Computed values

Formula  Symmetry  System  Method  Remark  Surface energy [J/m²]
monoclinic Pb3S2Se (010)  P21/m  t_film = 6.0 Å  PBEsol  -  0.17
tetragonal YHfNi (101)  P4/nmm  t_film = 14.6 Å  HSE12  doubtful: it includes the strain energy of another functional's geometry  1.69
tetragonal CaMgIn (100)  P4/nmm  t_film = 4.4 Å  HSE06  doubtful: it includes the strain energy of another functional's geometry  0.73
orthorhombic PtAu (100)  Cmmm  t_film = 5.6 Å  r2SCAN  -  1.88